Simulation summary

With SevenNet-l3i5 (machine-learned potential), we obtain for NbPtAl2 (P4/mmm) (-0.75% [001] uniaxial strain) an E(ε) − E(0) of 0.132 meV atom⁻¹ and a uniaxial stress (tension positive) of -0.351 GPa. Calculations on YSc2InN4 (Cmmm) (-0.5% biaxial strain in the (001) plane) with WC yield an E(ε) − E(0) of 0.958 meV atom⁻¹ and a mean biaxial stress (tension positive) of -2.072 GPa. With LDA+U, we obtain for Mg2CdZnTe4 (P-4m2) (+3% equibiaxial strain in (110), other strain components zero) an E(ε) − E(0) of 15.52 meV atom⁻¹ and a mean biaxial stress (tension positive) of 2.491 GPa. Calculations on α-Ti (P63/mmc) (-0.5% uniaxial strain along [11-20]) with GFN1-xTB (tight binding) yield an E(ε) − E(0) of 0.089 meV atom⁻¹ and a uniaxial stress (tension positive) of -0.868 GPa. With GFN1-xTB (tight binding), we obtain for InAlPAs (Pmm2) (-0.75% [001] uniaxial strain) an E(ε) − E(0) of 0.151 meV atom⁻¹ and a uniaxial stress (tension positive) of -0.257 GPa. With PBEsol, we obtain for aluminum nitride (Fm-3m) ((001) in-plane biaxial strain of +0.5%) an E(ε) − E(0) of 0.608 meV atom⁻¹ and a mean biaxial stress (tension positive) of 2.402 GPa. Calculations on cubic Hf3N4 (I-43d) (-1.5% uniaxial strain along [110]) with PBEsol yield an E(ε) − E(0) of 2.903 meV atom⁻¹ and a uniaxial stress (tension positive) of -6.047 GPa. With LDA, we obtain for Na2Bi2O2SSe (P4mm) ([001] axis strained by +1.5%, remaining dimensions unchanged) an E(ε) − E(0) of 1.197 meV atom⁻¹ and a uniaxial stress (tension positive) of 1.351 GPa. Calculations on CsIrTe2 (R-3m) ([0001] axis strained by +2.25%, remaining dimensions unchanged) with r2SCAN yield an E(ε) − E(0) of 2.867 meV atom⁻¹ and a uniaxial stress (tension positive) of 1.290 GPa. With PBEsol, we obtain for AgSnGaF6 (P3) ((0001) in-plane biaxial strain of +3%) an E(ε) − E(0) of 6.577 meV atom⁻¹ and a mean biaxial stress (tension positive) of 2.411 GPa. With PET-MAD-S 1.6 (machine-learned potential), we obtain for Mg3ZnO4 (Cmmm) ((001) in-plane biaxial strain of +2.4%) an E(ε) − E(0) of 11.88 meV atom⁻¹ and a mean biaxial stress (tension positive) of 8.165 GPa. Calculations on Al4N3P (Cm) (+1.5% shear strain between [010] and [100]) with PBEsol yield an E(ε) − E(0) of 0.732 meV atom⁻¹ and a shearing stress (τ) of 1.240 GPa. Calculations on wurtzite CdS (P63mc) (+1.5% biaxial strain in the (11-20) plane, other dimensions held) with Stillinger-Weber (force field) yield an E(ε) − E(0) of 5.141 meV atom⁻¹ and a mean biaxial stress (tension positive) of 2.156 GPa. With PET-MAD-S 1.6 (machine-learned potential), we obtain for Al3PAs2 (I-4m2) ((001) in-plane biaxial strain of +1%) an E(ε) − E(0) of 1.499 meV atom⁻¹ and a mean biaxial stress (tension positive) of 1.076 GPa. Calculations on RbLiGa2S4 (I-4) ((100) in-plane biaxial strain of +1%) with r2SCAN yield an E(ε) − E(0) of 0.821 meV atom⁻¹ and a mean biaxial stress (tension positive) of 0.546 GPa. With non-SCC DFTB (tight binding), we obtain for silicon carbide (P3m1) (+1.5% [11-20] uniaxial strain) an E(ε) − E(0) of 3.113 meV atom⁻¹ and a uniaxial stress (tension positive) of 6.149 GPa. Calculations on Sn2Si3Ge5 (R3m) (shear strain of +0.75% between the [0001] and [1-100] directions) with r²SCAN+rVV10 yield an E(ε) − E(0) of 0.180 meV atom⁻¹ and a shearing stress (τ) of 0.323 GPa. With PBEsol, we obtain for Sn2SeS3 (R-3m) ((0001) in-plane biaxial strain of -2.4%) an E(ε) − E(0) of 8.066 meV atom⁻¹ and a mean biaxial stress (tension positive) of -2.358 GPa. Calculations on Mg5SeTe4 (I-4m2) ((001) in-plane biaxial strain of -2%) with SCAN yield an E(ε) − E(0) of 3.335 meV atom⁻¹ and a mean biaxial stress (tension positive) of -0.845 GPa. With rVV10, we obtain for Zn2SiGeSe6 (R3) (-1.5% [0001] uniaxial strain) an E(ε) − E(0) of 0.614 meV atom⁻¹ and a uniaxial stress (tension positive) of -0.574 GPa. Calculations on Si6GeC5 (P31m) (shear strain of +4.5% between the [1-100] and [0001] directions) with r2SCAN yield an E(ε) − E(0) of 9.465 meV atom⁻¹ and a shearing stress (τ) of 5.717 GPa. Calculations on hexagonal vanadium disilicide (shear strain of +2.25% between the [11-20] and [1-100] directions) with SevenNet-l3i5 (machine-learned potential) yield an E(ε) − E(0) of 1.547 meV atom⁻¹ and a shearing stress (τ) of 1.727 GPa. With SCAN+rVV10, we obtain for α-arsenic telluride (C2/m) ((001) in-plane biaxial strain of +1%) an E(ε) − E(0) of 0.940 meV atom⁻¹ and a mean biaxial stress (tension positive) of 0.558 GPa. With r2SCAN, we obtain for ilmenite-type lithium niobate ((11-20) in-plane biaxial strain of -1%) an E(ε) − E(0) of 1.126 meV atom⁻¹ and a mean biaxial stress (tension positive) of -1.649 GPa.